compound  space group  case  theory  remark  result  measured
LaAl2Si2  P-3m1  neutral Si vacancy, 45-atom cell, from the pure elements  PBEsol  doubtful  formation energy 2.01 eV  -
Ca3N3Ta (001)  Cmcm  5.1 Å slab  BLYP  doubtful: it includes the strain energy of another functional's geometry  surface energy 0.67 J/m2  -
2H delafossite AlCuO2  -  bismuth replacing copper (BiCu), substitution level 1/8  LDA  -  computed widest gap near the Fermi level 0.868 eV; computed gap between filled and empty levels 0.000 eV  -
Ge2O8TaY  I-4  neutral germanium monovacancy (VGe) (site 2 of 2), 24-atom cell, μ_i = μ_i(pure element)  PBEsol  -  formation energy 10.80 eV  -
Cl2Cs2F4Pt (100)  I4/mmm  3.5 Å slab  r2SCAN  -  surface energy 0.19 J/m2  -
Ba2Cu3O5  C2/m  lithium replacing copper (LiCu) (4-fold site), substitution level 1/15  PBEsol  -  density of states within about 0.4 eV of the Fermi level 0.417 states/eV per atom  -
BaBiHgNa (110)  F-43m  14.1 Å slab  PBEsol+D3(BJ)  -  ionization potential 3.47 eV  -
Pd3Sb2  Ibam  -  PBEsol  -  density of states within about 0.4 eV of the Fermi level 0.386 states/eV per atom  -
BFe  Cmcm  beryllium replacing iron (BeFe), substitution level 1/12  r2SCAN+rVV10  -  density of states within about 0.4 eV of the Fermi level 0.456 states/eV per atom; spin polarisation near the Fermi level -42.79 %; net spin moment of the cell 19.72 μB; largest spin moment on one atom 2.014 μB  -
wurtzite MgSe  P6_3mc  tin replacing selenium (SnSe), substitution level 1/24  HSE06  -  computed widest gap near the Fermi level 1.052 eV; computed gap between filled and empty levels 0.821 eV; net spin moment of the cell 2 μB; largest spin moment on one atom 0.611 μB  undoped MgSe (zinc blende, F-43m): band gap = 4.05 eV (300 K)
TaSi3C4  P3m1  B substituting for Si (site 2 of 3), 1 in 12  PBEsol  -  density of states within about 0.4 eV of the Fermi level 0.186 states/eV per atom  -
LaO6PbSb  P312  -  r2SCANh  -  computed widest gap near the Fermi level 3.522 eV; computed gap between filled and empty levels 3.522 eV  -
BBaBiO4 (110)  C2/m  9.5 Å slab  TM  -  ionization potential 5.22 eV  -
BiCa2S (11-20)  R-3m  6.0 Å slab  r2SCAN  -  surface energy 0.76 J/m2  -
InTe  I4/mcm  strontium replacing indium (SrIn) (4-fold site), substitution level 1/16  r2SCAN  doubtful  substitution energy -1.91 eV  -
IrLa3Ni2Zn3 (10-10)  P-62m  6.2 Å slab  HSE06  -  density of states within about 0.2 eV of the Fermi level 0.588 states/eV per atom  -
Al2Co2Cu (110)  I4/mmm  4.0 Å slab  PBEsol  -  work function 4.67 eV  -
SrCo4Ge6  I-42m  -  SevenNet-0 (machine-learned potential)  without LO-TO splitting  highest zone-center phonon 305 cm-1  -
AsBiHf2Sc2  Imma  -  EV93  -  density of states within about 0.4 eV of the Fermi level 0.788 states/eV per atom  -
wurtzite ZnS  P63mc  -  r2SCAN  -  computed widest gap near the Fermi level 2.871 eV; computed gap between filled and empty levels 2.871 eV  band gap = 3.91 eV (2H, 2 K, gap at Gamma)
Al2FePd (110)  P4/mmm  8.3 Å slab  PBEsol  -  work function 4.88 eV  -
HfIr2Mn (110)  Fm-3m  6.7 Å slab  HSE06  -  density of states within about 0.2 eV of the Fermi level 0.343 states/eV per atom; spin polarisation near the Fermi level -27.88 %; largest spin moment on one atom 4.487 μB  -
Br5ClHf2K2  Amm2  -  MS-B86bl  -  density of states within about 0.4 eV of the Fermi level 0.357 states/eV per atom  -
NbO4V  I-4m2  tin replacing niobium (Sn_Nb), 20% Sn doping  HSE06  -  net spin moment of the cell 9 μB; largest spin moment on one atom 1.856 μB  -